With r²SCAN molecular dynamics, we obtain for the recoil ejection of Si(CH3)2 from the surface of amorphous SiO2 with 4.1 Si-CH3 per nm² (15.83 eV center-of-mass recoil of Si(CH3)2 along the outward normal, with its Si atom 2.64 Å below the highest atom and 2 Si-O bonds to the substrate, cell area 1.45 nm², T = 0 K, one trajectory) (remark: a learned potential made the glass) a rise of the Si(CH3)2 (at 7.45 fs) of 0.530 Å, a rise of the Si(CH3)2 (at 15.94 fs) of 1.06 Å, a rise of the Si(CH3)2 (at 24.02 fs) of 1.51 Å, a rise of the Si(CH3)2 (at 35.1 fs) of 2.04 Å, a rise of the Si(CH3)2 (at 46.32 fs) of 2.54 Å and a rise of the Si(CH3)2 (at 57.96 fs) of 3.01 Å.